Calculated properties

amorphous InGaZnO4 of low density (5.53 g/cm³), O atom (bonded to 2 In and 1 Ga; 2.23 Å from the defect) at an O vacancy (charge +2; the missing O was bonded to 2 In, 1 Ga and 1 Zn; nearest metals Ga at 2.0 Å, Zn at 2.0 Å, In at 2.2 Å, In at 2.7 Å and In at 2.8 Å) / DFT-r2SCAN (remark: such values missed their lab check; a learned potential made the glass) / NQCC C_Q for ¹⁷O: 6.78 MHz / electric field gradient asymmetry parameter: 0.16